{"compound": "hexagonal KTi3Bi5", "space_group": "No. 191", "method": "r2SCAN+rVV10", "number of electrons in occupied 6p states per Bi atom": 3.5, "centroid of the occupied Bi 6p PDOS (E_F = 0) [eV]": -2.57}